Calculated properties

Q: What does r2SCAN give for rhombohedral YHf₂Co₉ (R3̄m, no. 166)?
A: The logarithmic volume derivative of the magnetic moment is 1.24 and the bulk modulus B is 159 GPa.